Relaxed structures from a DFT study of Si substituting for Ta at the (11-21) twin boundary in WC-type TaN

They can include metastable forms and reference structures, such as a clean host or a free molecule. Learned potentials proposed many of the starting structures, and made any amorphous part.

A periodic cell (N88SiTa87), relaxed in r2SCAN with the first 20 atoms held:
176
Lattice="5.0862 6.4738 0 -5.0862 6.4738 0 0 0 29.3503" pbc="T T T"
N 0 4.417 0
N -2.543 7.654 0
N 2.543 7.654 0
N 0 10.891 0
Ta 1.462 3.144 0.832
Ta -1.081 6.381 0.832
Ta 4.005 6.381 0.832
Ta 1.462 9.618 0.832
N -0.186 1.803 1.523
N -2.729 5.04 1.523
N 2.358 5.04 1.523
N -0.186 8.277 1.523
N 0.186 1.803 27.828
N -2.358 5.04 27.828
N 2.729 5.04 27.828
N 0.186 8.277 27.828
Ta -1.462 3.144 28.518
Ta -4.005 6.381 28.518
Ta 1.081 6.381 28.518
Ta -1.462 9.618 28.518
Ta -1.029 3.796 2.079
Ta -3.572 7.033 2.079
Ta 1.514 7.033 2.079
Ta -1.029 10.27 2.079
N -0.181 5.751 2.747
N -2.725 8.988 2.747
N 2.362 8.988 2.747
N -0.181 12.225 2.747
Ta 1.527 4.472 3.413
Ta -1.017 7.709 3.413
Ta 4.07 7.709 3.413
Ta 1.526 10.946 3.413
N -0.174 3.177 4.069
N -2.717 6.413 4.069
N 2.37 6.414 4.069
N -0.173 9.65 4.069
Ta -1.015 5.128 4.72
Ta -3.559 8.364 4.72
Ta 1.528 8.365 4.72
Ta -1.015 11.602 4.72
N -0.167 0.601 5.374
N -2.71 3.837 5.374
N 2.376 3.838 5.373
N -0.167 7.074 5.374
Ta -1.013 2.554 6.031
Ta -3.556 5.79 6.031
Ta 1.53 5.791 6.031
Ta -1.013 9.027 6.03
N -0.165 4.504 6.683
N -2.708 7.74 6.682
N 2.379 7.741 6.683
N -0.164 10.978 6.681
Ta 1.532 3.216 7.338
Ta -1.011 6.453 7.34
Ta 4.076 6.453 7.34
Ta 1.533 9.688 7.34
N -0.162 1.928 7.995
N -2.706 5.164 7.992
N 2.382 5.167 7.989
N -0.161 8.4 7.991
Ta -1.009 3.877 8.648
Ta -1.007 10.35 8.643
Ta -3.553 7.116 8.651
Ta 1.535 7.115 8.651
N -0.162 5.837 9.295
N -2.704 9.065 9.296
N 2.383 9.063 9.307
N -0.161 12.307 9.298
Ta -1.002 1.307 9.967
Ta -3.553 4.534 9.957
Ta 1.545 4.546 9.957
Ta -1.006 7.777 9.96
N -0.16 3.254 10.616
N -2.713 6.495 10.604
N 2.382 6.492 10.616
N -0.158 9.72 10.605
Ta 1.544 1.977 11.271
Ta -1.014 5.204 11.26
Ta 4.073 5.193 11.256
Ta 1.542 8.42 11.281
N 2.417 3.954 11.824
N -0.16 0.697 11.916
N -2.711 3.909 11.923
N -0.16 7.155 11.93
Ta -0.96 2.668 12.629
Ta -3.564 5.842 12.587
Ta 1.517 5.803 12.62
Ta -1.035 9.113 12.599
N -0.236 4.686 13.143
N -2.698 7.74 13.151
N 2.392 7.875 13.169
N -0.192 11.082 13.161
Ta -1.056 6.476 13.84
Ta 4.034 6.524 13.845
Ta 1.476 9.751 13.836
Si 1.514 2.664 13.885
N 0.008 1.984 14.68
N -2.548 5.265 14.696
N -0.014 8.55 14.671
N 2.65 5.41 14.829
Ta -1.553 9.891 15.426
Ta -1.456 3.356 15.508
Ta -4.014 6.541 15.529
Ta 1.092 6.604 15.508
N 0.164 4.719 16.214
N -2.401 7.942 16.184
N 2.714 7.963 16.222
N 0.167 11.173 16.21
Ta 1.013 2.724 16.742
Ta 0.996 9.19 16.743
Ta -1.527 5.94 16.763
Ta 3.562 5.954 16.768
N 0.17 0.756 17.43
N -2.375 3.984 17.421
N 2.685 3.99 17.405
N 0.16 7.236 17.417
Ta -1.542 2.033 18.091
Ta -4.083 5.26 18.098
Ta 0.995 5.268 18.093
Ta -1.552 8.514 18.059
N 0.169 3.318 18.739
N -2.38 6.561 18.744
N 0.155 9.792 18.738
N 2.702 6.561 18.752
Ta 1.007 1.365 19.39
Ta -1.537 4.601 19.395
Ta 3.547 4.6 19.391
Ta 1.002 7.841 19.39
N -2.383 9.124 20.043
N 0.158 5.89 20.053
N 2.702 9.125 20.053
N 0.159 12.362 20.055
Ta 1.009 3.929 20.703
Ta -1.536 7.169 20.699
Ta 3.55 7.167 20.704
Ta 1.006 10.403 20.704
N 0.162 1.975 21.358
N -2.382 5.213 21.359
N 2.704 5.212 21.359
N 0.16 8.45 21.357
Ta -1.533 3.26 22.012
Ta -4.076 6.496 22.012
Ta 1.009 6.497 22.011
Ta -1.534 9.733 22.01
N 0.164 4.544 22.669
N -2.379 7.781 22.667
N 2.707 7.781 22.669
N 0.164 11.017 22.669
Ta 1.013 2.589 23.32
Ta -1.531 5.826 23.32
Ta 3.555 5.825 23.321
Ta 1.012 9.062 23.32
N 0.167 0.631 23.977
N -2.377 3.868 23.977
N 2.71 3.868 23.976
N 0.166 7.105 23.976
Ta 1.015 5.154 24.631
Ta -1.528 8.391 24.63
Ta 3.558 8.391 24.631
Ta 1.015 11.628 24.631
N 0.173 3.198 25.282
N -2.37 6.435 25.282
N 2.716 6.435 25.282
N 0.173 9.672 25.282
Ta -1.527 4.489 25.938
Ta -4.07 7.726 25.937
Ta 1.016 7.726 25.937
Ta -1.527 10.963 25.937
N 0.181 5.764 26.604
N -2.361 9.001 26.603
N 2.725 9.001 26.604
N 0.181 12.238 26.604
Ta 1.028 3.805 27.272
Ta -1.515 7.042 27.272
Ta 3.571 7.042 27.272
Ta 1.028 10.279 27.272

A periodic cell (N88SiTa87), relaxed in r2SCAN with the first 20 atoms held:
176
Lattice="5.0862 6.4738 0 -5.0862 6.4738 0 0 0 29.3503" pbc="T T T"
N 0 4.417 0
N -2.543 7.654 0
N 2.543 7.654 0
N 0 10.891 0
Ta 1.462 3.144 0.832
Ta -1.081 6.381 0.832
Ta 4.005 6.381 0.832
Ta 1.462 9.618 0.832
N -0.186 1.803 1.523
N -2.729 5.04 1.523
N 2.358 5.04 1.523
N -0.186 8.277 1.523
N 0.186 1.803 27.828
N -2.358 5.04 27.828
N 2.729 5.04 27.828
N 0.186 8.277 27.828
Ta -1.462 3.144 28.518
Ta -4.005 6.381 28.518
Ta 1.081 6.381 28.518
Ta -1.462 9.618 28.518
Ta -1.033 3.8 2.081
Ta -3.576 7.037 2.082
Ta 1.51 7.037 2.081
Ta -1.033 10.274 2.082
N -0.188 5.757 2.75
N -2.731 8.994 2.75
N 2.355 8.993 2.75
N -0.188 12.231 2.751
Ta 1.518 4.48 3.415
Ta -1.025 7.717 3.415
Ta 4.061 7.717 3.416
Ta 1.518 10.954 3.415
N -0.185 3.186 4.074
N -2.728 6.424 4.073
N 2.359 6.423 4.074
N -0.185 9.661 4.073
Ta -1.029 5.14 4.723
Ta -3.573 8.377 4.724
Ta 1.515 8.377 4.724
Ta -1.029 11.615 4.725
N -0.184 0.615 5.382
N -2.726 3.851 5.379
N 2.359 3.852 5.38
N -0.183 7.089 5.378
Ta -1.031 2.569 6.036
Ta -3.575 5.807 6.035
Ta 1.512 5.807 6.036
Ta -1.032 9.045 6.034
N -0.186 4.523 6.687
N -2.73 7.76 6.69
N 2.359 7.759 6.691
N -0.185 10.996 6.688
Ta 1.507 3.235 7.346
Ta -1.034 6.476 7.34
Ta 1.511 9.708 7.343
Ta 4.054 6.475 7.354
N -0.192 1.948 8.013
N -2.729 5.188 7.994
N 2.357 5.188 8.002
N -0.185 8.424 7.998
Ta -1.035 3.902 8.649
Ta -3.585 7.139 8.658
Ta 1.512 7.142 8.658
Ta -1.035 10.373 8.653
N -0.185 5.87 9.289
N -2.744 9.09 9.317
N 2.359 9.084 9.315
N -0.187 12.319 9.304
Ta -3.579 4.559 9.958
Ta 1.506 4.565 9.96
Ta -1.038 7.82 9.963
Ta 4.042 7.799 10.009
N -0.211 3.331 10.605
N -2.743 6.534 10.594
N 2.351 6.513 10.619
N -0.178 9.739 10.618
Ta -1.05 5.285 11.226
Ta 1.467 1.979 11.29
Ta 4.063 5.198 11.277
Ta 1.539 8.448 11.302
N -0.147 0.545 11.895
N 2.331 3.924 11.933
N -2.714 3.987 11.904
N -0.207 7.197 11.921
Si -1.036 3.023 12.392
Ta -3.598 5.88 12.602
Ta 1.479 5.879 12.603
Ta -1.052 9.137 12.602
N -0.23 4.67 13.123
N -2.758 7.892 13.145
N -0.182 11.094 13.174
N 2.183 7.754 13.317
Ta -1.105 6.559 13.842
Ta 3.966 6.665 13.8
Ta 1.488 9.743 13.828
Ta 1.402 3.275 13.862
N 2.575 5.297 14.65
N -2.539 5.276 14.662
N -0.015 8.545 14.677
N 0.151 2.015 14.925
Ta 1.109 6.609 15.442
Ta -1.412 3.295 15.461
Ta -4.007 6.565 15.502
Ta -1.457 9.837 15.486
N 0.21 4.656 16.159
N -2.335 7.906 16.19
N 2.764 7.911 16.19
N 0.193 11.156 16.199
Ta -1.486 5.904 16.728
Ta 3.589 5.922 16.736
Ta 1.054 9.156 16.733
Ta 1.06 2.671 16.777
N 0.201 0.711 17.439
N -2.325 3.947 17.387
N 2.751 3.964 17.41
N 0.209 7.193 17.393
Ta -1.509 1.996 18.081
Ta -4.046 5.232 18.078
Ta 1.039 5.241 18.06
Ta -1.497 8.468 18.072
N 0.197 3.293 18.74
N -2.342 6.522 18.732
N 2.737 6.527 18.734
N 0.199 9.764 18.733
Ta 1.041 1.331 19.392
Ta -1.5 4.572 19.378
Ta 3.582 4.573 19.381
Ta 1.04 7.81 19.379
N 0.192 5.861 20.036
N -2.35 9.098 20.041
N 2.734 9.097 20.041
N 0.191 12.331 20.045
Ta 1.038 3.907 20.693
Ta -1.504 7.141 20.693
Ta 3.579 7.141 20.696
Ta 1.039 10.379 20.694
N -2.353 5.189 21.349
N 0.189 8.426 21.349
N 0.189 1.953 21.353
N 2.731 5.189 21.35
Ta -1.508 3.239 22.004
Ta -4.051 6.474 22.006
Ta 1.034 6.476 22.003
Ta -1.508 9.712 22.004
N 0.186 4.525 22.661
N -2.356 7.762 22.661
N 2.729 7.762 22.662
N 0.187 10.998 22.662
Ta 1.033 2.572 23.315
Ta -1.51 5.809 23.314
Ta 3.575 5.809 23.315
Ta 1.033 9.046 23.315
N 0.184 0.617 23.972
N -2.359 3.853 23.971
N 2.727 3.853 23.971
N 0.184 7.09 23.971
Ta 1.03 5.142 24.626
Ta -1.513 8.378 24.626
Ta 3.573 8.379 24.626
Ta 1.03 11.615 24.626
N 0.185 3.188 25.278
N -2.358 6.425 25.278
N 2.728 6.425 25.278
N 0.185 9.662 25.277
Ta -1.518 4.481 25.935
Ta -4.061 7.718 25.935
Ta 1.026 7.718 25.935
Ta -1.518 10.955 25.935
N 0.189 5.758 26.601
N -2.354 8.995 26.601
N 2.732 8.995 26.601
N 0.189 12.232 26.601
Ta 1.033 3.8 27.269
Ta -1.51 7.037 27.269
Ta 3.576 7.037 27.269
Ta 1.033 10.274 27.269

A periodic cell (N88SiTa87), relaxed in r2SCAN with the first 20 atoms held:
176
Lattice="5.0862 6.4738 0 -5.0862 6.4738 0 0 0 29.3503" pbc="T T T"
N 0 4.417 0
N -2.543 7.654 0
N 2.543 7.654 0
N 0 10.891 0
Ta 1.462 3.144 0.832
Ta -1.081 6.381 0.832
Ta 4.005 6.381 0.832
Ta 1.462 9.618 0.832
N -0.186 1.803 1.523
N -2.729 5.04 1.523
N 2.358 5.04 1.523
N -0.186 8.277 1.523
N 0.186 1.803 27.828
N -2.358 5.04 27.828
N 2.729 5.04 27.828
N 0.186 8.277 27.828
Ta -1.462 3.144 28.518
Ta -4.005 6.381 28.518
Ta 1.081 6.381 28.518
Ta -1.462 9.618 28.518
Ta -1.031 3.801 2.081
Ta -3.574 7.038 2.081
Ta 1.513 7.038 2.081
Ta -1.03 10.275 2.081
N -0.185 5.758 2.748
N -2.728 8.995 2.747
N 2.358 8.995 2.748
N -0.185 12.232 2.749
Ta 1.522 4.482 3.415
Ta -1.021 7.718 3.414
Ta 4.065 7.719 3.415
Ta 1.522 10.956 3.416
N -0.181 3.189 4.07
N -2.724 6.425 4.072
N 2.363 6.426 4.071
N -0.179 9.663 4.069
Ta -1.024 5.144 4.725
Ta -3.566 8.379 4.722
Ta 1.521 8.379 4.723
Ta -1.022 11.617 4.724
N -0.176 0.618 5.38
N -2.72 3.856 5.378
N 2.368 3.858 5.371
N -0.177 7.09 5.377
Ta -1.025 2.573 6.034
Ta -3.567 5.815 6.043
Ta 1.518 5.81 6.035
Ta -1.021 9.045 6.028
N -0.18 4.534 6.682
N -2.72 7.76 6.684
N 2.367 7.76 6.69
N -0.175 11.004 6.683
Ta 1.528 3.243 7.336
Ta -1.028 6.479 7.348
Ta 4.065 6.479 7.35
Ta 1.518 9.71 7.342
N -0.174 1.955 8
N -2.729 5.202 8.003
N 2.367 5.19 7.997
N -0.172 8.42 7.993
Ta -1.028 10.376 8.639
Ta -1.037 3.911 8.652
Ta 1.519 7.129 8.663
Ta -3.569 7.171 8.687
N -2.685 9.148 9.203
N -0.187 5.862 9.308
N 2.36 9.083 9.301
N -0.174 12.338 9.31
Ta -0.977 1.345 9.977
Ta 1.516 4.527 9.978
Ta -3.575 4.556 9.96
Ta -1.057 7.819 9.97
N -0.261 3.361 10.561
N 2.374 6.516 10.61
N -0.185 9.745 10.604
N -2.743 6.471 10.659
Ta -1.031 5.216 11.256
Ta 4.056 5.215 11.277
Ta 1.524 8.445 11.254
Si -3.532 8.072 11.411
N -2.73 3.915 11.928
N 2.386 4.038 11.934
N -0.19 7.179 11.921
N -0.157 0.637 11.964
Ta -0.983 2.65 12.556
Ta -3.583 5.814 12.64
Ta 1.523 5.897 12.603
Ta -1.065 9.113 12.558
N -2.759 7.812 13.111
N 2.381 7.894 13.137
N -0.18 4.645 13.15
N -0.202 11.077 13.18
Ta 1.481 3.267 13.749
Ta -1.079 6.539 13.84
Ta 1.466 9.739 13.832
Ta 4.006 6.553 13.855
N 0.01 2.042 14.668
N -2.535 5.264 14.686
N 2.546 5.29 14.683
N 0.002 8.499 14.679
Ta -1.456 3.322 15.49
Ta -4.001 6.556 15.506
Ta 1.079 6.552 15.51
Ta -1.468 9.807 15.472
N 0.177 4.673 16.206
N -2.363 7.908 16.179
N 2.727 7.9 16.191
N 0.181 11.137 16.197
Ta 1.029 2.676 16.73
Ta 1.025 9.141 16.747
Ta -1.518 5.902 16.75
Ta 3.573 5.902 16.752
N 0.184 0.714 17.415
N -2.359 3.946 17.414
N 2.725 3.948 17.407
N 0.179 7.188 17.42
Ta -1.523 1.99 18.077
Ta -4.069 5.225 18.082
Ta 1.016 5.225 18.085
Ta -1.527 8.467 18.073
N 0.178 3.282 18.737
N -2.366 6.522 18.737
N 2.721 6.521 18.74
N 0.175 9.755 18.738
Ta 1.021 1.331 19.385
Ta -1.523 4.566 19.388
Ta 3.563 4.566 19.388
Ta 1.02 7.804 19.388
N 0.173 5.856 20.046
N -2.37 9.092 20.042
N 2.717 9.092 20.044
N 0.173 12.33 20.045
Ta 1.021 3.9 20.698
Ta -1.523 7.138 20.697
Ta 3.564 7.138 20.698
Ta 1.021 10.374 20.698
N 0.174 1.948 21.353
N -2.37 5.185 21.353
N 2.717 5.185 21.353
N 0.173 8.422 21.353
Ta -1.523 3.235 22.008
Ta -4.066 6.472 22.007
Ta 1.02 6.472 22.008
Ta -1.523 9.709 22.008
N 0.174 4.521 22.664
N -2.37 7.758 22.663
N 2.717 7.758 22.664
N 0.174 10.995 22.664
Ta 1.021 2.569 23.317
Ta -1.522 5.806 23.317
Ta 3.564 5.806 23.317
Ta 1.021 9.043 23.318
N 0.174 0.614 23.973
N -2.369 3.851 23.973
N 2.717 3.851 23.973
N 0.174 7.088 23.973
Ta 1.021 5.139 24.628
Ta -1.522 8.376 24.628
Ta 3.565 8.376 24.628
Ta 1.021 11.613 24.628
N 0.178 3.186 25.279
N -2.365 6.423 25.279
N 2.721 6.423 25.279
N 0.178 9.66 25.279
Ta -1.523 4.48 25.936
Ta -4.066 7.717 25.936
Ta 1.02 7.717 25.936
Ta -1.523 10.954 25.936
N 0.184 5.757 26.602
N -2.359 8.993 26.601
N 2.728 8.993 26.601
N 0.184 12.23 26.601
Ta 1.03 3.8 27.27
Ta -1.513 7.037 27.27
Ta 3.574 7.037 27.27
Ta 1.03 10.274 27.27

A slab (N88SiTa87, net moment 0.9 μB), relaxed in r2SCAN with the first 20 atoms held:
176
Lattice="5.0862 6.4738 0 -5.0862 6.4738 0 0 0 41.15" pbc="T T F"
N 0.192 1.809 18.744
N -2.351 5.046 18.744
N 2.735 5.046 18.744
N 0.192 8.283 18.744
Ta -1.455 3.15 19.436
Ta -3.998 6.387 19.436
Ta 1.088 6.387 19.436
Ta -1.455 9.624 19.436
N 0.006 4.425 20.268
N -2.537 7.662 20.268
N 2.549 7.662 20.268
N 0.006 10.899 20.268
Ta 1.469 3.154 21.1
Ta -1.074 6.39 21.1
Ta 4.012 6.39 21.1
Ta 1.469 9.627 21.1
N -0.179 1.813 21.79
N -2.722 5.05 21.79
N 2.364 5.05 21.79
N -0.179 8.287 21.79
Si -3.577 4.808 5.949
Ta -1.496 3.349 6.52
Ta 1.129 6.474 6.531
Ta -1.432 9.679 6.495
N 0.078 4.685 7.057
N 2.685 7.888 7.105
N -2.313 7.986 7.095
N 0.104 11.064 7.129
Ta -1.569 5.952 7.627
Ta 1.033 2.632 7.674
Ta 3.596 5.947 7.696
Ta 1.025 9.134 7.706
N 2.751 3.968 8.322
N 0.218 7.182 8.333
N 0.163 0.778 8.402
N -2.335 3.966 8.393
Ta -1.511 2.002 9.024
Ta 1.016 5.221 9.003
Ta -4.062 5.278 8.962
Ta -1.521 8.484 9.021
N -2.369 6.535 9.644
N 0.192 3.29 9.656
N 2.735 6.509 9.656
N 0.192 9.763 9.669
Ta 1.017 1.339 10.315
Ta -1.518 4.582 10.308
Ta 3.579 4.572 10.312
Ta 1.027 7.802 10.325
N 0.184 5.857 10.963
N -2.36 9.104 10.973
N 2.727 9.1 10.971
N 0.187 12.336 10.963
Ta 1.032 3.907 11.622
Ta -1.515 7.146 11.622
Ta 3.572 7.14 11.629
Ta 1.027 10.386 11.612
N 0.181 1.957 12.277
N -2.364 5.195 12.271
N 2.724 5.19 12.279
N 0.18 8.429 12.279
Ta -1.514 3.243 12.929
Ta -4.057 6.479 12.93
Ta 1.029 6.477 12.933
Ta -1.512 9.716 12.932
N 0.182 4.528 13.584
N -2.361 7.766 13.585
N 2.724 7.765 13.587
N 0.182 11.001 13.584
Ta 1.029 2.576 14.24
Ta -1.514 5.813 14.239
Ta 3.573 5.812 14.241
Ta 1.03 9.051 14.239
N 0.183 0.621 14.894
N -2.361 3.858 14.892
N 2.725 3.857 14.894
N 0.182 7.095 14.893
Ta 1.029 5.146 15.549
Ta -1.514 8.383 15.549
Ta 3.572 8.383 15.549
Ta 1.03 11.62 15.549
N 0.186 3.193 16.198
N -2.357 6.429 16.198
N 2.729 6.43 16.198
N 0.186 9.666 16.198
Ta -1.515 4.487 16.855
Ta -4.058 7.723 16.856
Ta 1.028 7.723 16.855
Ta -1.515 10.96 16.856
N 0.192 5.763 17.52
N -2.351 9 17.521
N 2.735 9 17.52
N 0.192 12.237 17.521
Ta 1.038 3.806 18.189
Ta -1.505 7.043 18.189
Ta 3.581 7.043 18.189
Ta 1.038 10.28 18.189
Ta -1.025 3.81 22.346
Ta -3.568 7.047 22.346
Ta 1.519 7.047 22.346
Ta -1.025 10.284 22.346
N -0.179 5.767 23.015
N -2.722 9.004 23.015
N 2.364 9.004 23.015
N -0.179 12.241 23.015
Ta 1.528 4.49 23.68
Ta -1.015 7.727 23.68
Ta 4.071 7.727 23.68
Ta 1.528 10.964 23.68
N -0.173 3.196 24.337
N -2.716 6.433 24.337
N 2.37 6.433 24.337
N -0.173 9.67 24.337
Ta -1.016 5.15 24.987
Ta -3.559 8.387 24.987
Ta 1.527 8.387 24.987
Ta -1.016 11.624 24.987
N -0.169 0.624 25.641
N -2.712 3.861 25.641
N 2.374 3.861 25.641
N -0.169 7.098 25.641
Ta -1.017 2.579 26.296
Ta -3.56 5.816 26.296
Ta 1.526 5.816 26.296
Ta -1.017 9.053 26.296
N -0.169 4.532 26.95
N -2.712 7.769 26.95
N 2.374 7.769 26.95
N -0.169 11.006 26.95
Ta 1.526 3.245 27.605
Ta -1.017 6.482 27.605
Ta 4.069 6.482 27.605
Ta 1.526 9.719 27.605
N -0.168 1.959 28.259
N -2.711 5.196 28.259
N 2.376 5.196 28.259
N -0.168 8.432 28.259
Ta -1.015 3.91 28.914
Ta -3.558 7.147 28.914
Ta 1.528 7.147 28.914
Ta -1.015 10.384 28.914
N -0.167 5.863 29.567
N -2.71 9.1 29.567
N 2.376 9.1 29.567
N -0.167 12.337 29.567
Ta -1.02 1.338 30.22
Ta -3.563 4.575 30.22
Ta 1.523 4.575 30.22
Ta -1.02 7.812 30.22
N -0.174 3.297 30.871
N -2.717 6.534 30.871
N 2.369 6.534 30.871
N -0.174 9.771 30.871
Ta 1.529 2.013 31.536
Ta -1.014 5.25 31.535
Ta 4.072 5.25 31.536
Ta 1.529 8.486 31.535
N -0.181 0.725 32.187
N -2.724 3.962 32.187
N 2.362 3.962 32.187
N -0.181 7.199 32.187
Ta -1.004 2.658 32.864
Ta -3.548 5.894 32.864
Ta 1.539 5.894 32.864
Ta -1.004 9.131 32.864
N -0.122 4.687 33.43
N -2.665 7.924 33.43
N 2.421 7.924 33.43
N -0.122 11.161 33.43
Ta 1.362 3.209 34.163
Ta -1.181 6.446 34.163
Ta 3.905 6.446 34.163
Ta 1.362 9.683 34.163
N -0.159 2.066 34.648
N -2.702 5.303 34.648
N 2.384 5.303 34.648
N -0.159 8.54 34.648

A slab (N88SiTa87, net moment 1.1 μB), relaxed in r2SCAN with the first 20 atoms held:
176
Lattice="5.0862 6.4738 0 -5.0862 6.4738 0 0 0 41.15" pbc="T T F"
N 0.192 1.809 18.744
N -2.351 5.046 18.744
N 2.735 5.046 18.744
N 0.192 8.283 18.744
Ta -1.455 3.15 19.436
Ta -3.998 6.387 19.436
Ta 1.088 6.387 19.436
Ta -1.455 9.624 19.436
N 0.006 4.425 20.268
N -2.537 7.662 20.268
N 2.549 7.662 20.268
N 0.006 10.899 20.268
Ta 1.469 3.154 21.1
Ta -1.074 6.39 21.1
Ta 4.012 6.39 21.1
Ta 1.469 9.627 21.1
N -0.179 1.813 21.79
N -2.722 5.05 21.79
N 2.364 5.05 21.79
N -0.179 8.287 21.79
Si 1.447 4.379 5.592
Ta -3.926 6.476 6.515
Ta 1.082 6.692 6.472
Ta -1.437 9.714 6.511
N 0.148 11.143 7.029
N 0.258 4.723 7.062
N 2.617 7.827 7.144
N -2.398 7.891 7.142
Ta 1.057 2.677 7.648
Ta -1.519 5.85 7.684
Ta 3.554 5.922 7.681
Ta 1.089 9.169 7.713
N 0.203 0.743 8.314
N 2.76 3.951 8.35
N -2.385 4.008 8.421
N 0.169 7.208 8.359
Ta -1.535 2.03 8.947
Ta -4.061 5.246 9.026
Ta 1.033 5.26 8.997
Ta -1.516 8.463 9.018
N 0.182 3.296 9.634
N -2.353 6.519 9.667
N 2.742 6.529 9.659
N 0.189 9.766 9.667
Ta 1.018 1.345 10.304
Ta -1.519 4.572 10.316
Ta 3.572 4.573 10.317
Ta 1.034 7.813 10.317
N 0.188 5.867 10.971
N -2.36 9.096 10.964
N 2.73 9.098 10.964
N 0.18 12.342 10.97
Ta 1.027 3.908 11.617
Ta -1.512 7.14 11.625
Ta 3.572 7.152 11.612
Ta 1.028 10.38 11.628
N 0.178 1.958 12.27
N -2.363 5.194 12.277
N 2.723 5.195 12.274
N 0.181 8.427 12.279
Ta -1.513 3.242 12.93
Ta -4.059 6.481 12.929
Ta 1.03 6.478 12.931
Ta -1.515 9.715 12.931
N 0.183 4.529 13.584
N -2.362 7.766 13.584
N 2.725 7.764 13.583
N 0.181 11.003 13.586
Ta 1.029 2.577 14.238
Ta -1.514 5.813 14.24
Ta 3.572 5.814 14.238
Ta 1.03 9.049 14.241
N 0.182 0.622 14.892
N -2.361 3.858 14.894
N 2.725 3.858 14.893
N 0.182 7.094 14.894
Ta 1.029 5.146 15.549
Ta -1.514 8.383 15.549
Ta 3.572 8.383 15.549
Ta 1.029 11.62 15.549
N 0.186 3.192 16.198
N -2.358 6.429 16.198
N 2.729 6.429 16.198
N 0.186 9.666 16.198
Ta -1.515 4.486 16.856
Ta -4.058 7.723 16.855
Ta 1.028 7.723 16.856
Ta -1.515 10.96 16.855
N 0.192 5.763 17.52
N -2.351 9 17.52
N 2.735 9 17.52
N 0.192 12.237 17.52
Ta 1.038 3.806 18.189
Ta -1.505 7.043 18.189
Ta 3.581 7.043 18.189
Ta 1.038 10.28 18.189
Ta -1.025 3.81 22.346
Ta -3.568 7.047 22.346
Ta 1.519 7.047 22.346
Ta -1.024 10.284 22.346
N -0.179 5.767 23.015
N -2.722 9.004 23.015
N 2.364 9.004 23.015
N -0.179 12.241 23.015
Ta 1.528 4.49 23.68
Ta -1.015 7.727 23.68
Ta 4.071 7.727 23.68
Ta 1.528 10.964 23.68
N -0.173 3.196 24.337
N -2.716 6.433 24.337
N 2.37 6.433 24.337
N -0.173 9.67 24.337
Ta -1.016 5.15 24.987
Ta -3.559 8.387 24.987
Ta 1.527 8.387 24.987
Ta -1.016 11.624 24.987
N -0.169 0.624 25.641
N -2.712 3.861 25.641
N 2.374 3.861 25.641
N -0.169 7.098 25.641
Ta -1.017 2.579 26.296
Ta -3.56 5.816 26.296
Ta 1.527 5.816 26.296
Ta -1.017 9.053 26.296
N -0.169 4.532 26.95
N -2.712 7.769 26.95
N 2.374 7.769 26.95
N -0.169 11.006 26.95
Ta 1.526 3.245 27.605
Ta -1.017 6.482 27.605
Ta 4.07 6.482 27.605
Ta 1.526 9.719 27.605
N -0.168 1.958 28.259
N -2.711 5.196 28.259
N 2.376 5.196 28.259
N -0.168 8.432 28.259
Ta -1.014 3.91 28.914
Ta -3.558 7.147 28.914
Ta 1.529 7.147 28.914
Ta -1.014 10.384 28.914
N -0.167 5.863 29.567
N -2.71 9.1 29.567
N 2.376 9.1 29.567
N -0.167 12.337 29.567
Ta -1.02 1.338 30.22
Ta -3.563 4.575 30.22
Ta 1.523 4.575 30.22
Ta -1.02 7.812 30.22
N -0.174 3.297 30.871
N -2.717 6.534 30.871
N 2.369 6.534 30.871
N -0.174 9.771 30.871
Ta 1.529 2.013 31.536
Ta -1.014 5.25 31.535
Ta 4.072 5.25 31.536
Ta 1.529 8.486 31.536
N -0.181 0.725 32.187
N -2.724 3.962 32.187
N 2.362 3.962 32.187
N -0.181 7.199 32.187
Ta -1.004 2.657 32.864
Ta -3.547 5.894 32.864
Ta 1.539 5.894 32.864
Ta -1.004 9.131 32.864
N -0.122 4.687 33.43
N -2.665 7.924 33.43
N 2.421 7.924 33.43
N -0.122 11.161 33.43
Ta 1.362 3.209 34.163
Ta -1.181 6.446 34.163
Ta 3.905 6.446 34.163
Ta 1.362 9.683 34.163
N -0.159 2.066 34.648
N -2.702 5.303 34.648
N 2.384 5.303 34.648
N -0.159 8.54 34.648
